With LDA, we obtain for Sr$_{2}$HfPbO$_{6}$ (I4/m, #87) (remark: without LO-TO splitting) a top zone-centre optical mode of 763 cm⁻¹.